Ti4RhPt3 [Pm] | DFT (r2SCAN) | states at the Fermi level per eV per atom of its element (Ti 3d) 0.77 | states at the Fermi level per eV per atom of its element (Rh 4d) 0.19 | states at the Fermi level per eV per atom of its element (Pt 5d) 0.14